First-principles data

| formula | system | functional | remark | isotropic ¹¹⁵In hyperfine coupling [MHz] | principal ¹¹⁵In hyperfine value (smallest in size) [MHz] | principal ¹¹⁵In hyperfine value (middle in size) [MHz] | principal ¹¹⁵In hyperfine value (largest in size) [MHz] |
|---|---|---|---|---|---|---|---|
| non-crystalline InGaZnO4 | In atom (neighbours O at 2.05, 2.08, 2.12, 2.13 and 2.45 Å; nearest metal Ga at 3.03 Å; 4.11 Å from the defect) at an O vacancy (charge +1; the missing O was bonded to 1 In and 3 Zn; nearest metals Zn at 2.0 Å, In at 2.1 Å, Zn at 2.2 Å, Zn at 2.5 Å and Zn at 3.4 Å) | HSE06 on r2SCAN geometries | not checked against measurements; a learned potential made the glass; it may ionize in a larger cell; this method's Ga and In couplings were 30 to 70% too small in two measured radicals; the isotropic part lacks core polarization; this form is never the stable one in HSE06 | 115 | 113 | 114 | 118 |